[a learned potential] amorphous 69.6SiO2-24.2Al2O3-6.2TiO2 (mol%): density = 2.434 g/cm^3, number density = 71.474 atoms/nm³, average coordination number of the cations = 4.113